DFT results

[HSE06] trigonal Ba6CdSn3Nb2O18 (space group No. 164): theoretical least direct gap = 3.91 eV, theoretical band gap with spin-orbit coupling = 3.91 eV
[r2SCAN+rVV10, from the optical spectrum] tetragonal BaTi2Nb2O6 (space group No. 123): plasma energy of the free electrons = 1.79 eV
[r²SCAN] L12 Pt3Sn (space group No. 221): Fermi velocity = 3.37 10⁵ m/s
[r2SCAN+rVV10] cubic La3SnO (space group No. 221): magnetic moment = 0.00 μB/atom
[r²SCAN] monoclinic TiVN3 (space group No. 9): hydrostatic piezoelectric coefficient = 7.1 pC/N, largest piezoelectric shear coefficient = 7.9 pC/N, largest coupling of a shear thickness vibration = 1.4 %
[r2SCAN+rVV10] cubic Cs2CrCl6 (space group No. 225): theoretical least direct gap = 0.27 eV
[r²SCAN] cubic Li2LaSb (space group No. 225): volume = 21.1 Å³/atom
[r²SCAN] zircon-type yttrium phosphate: energy given off in reacting with ice = 0.00 eV per molecule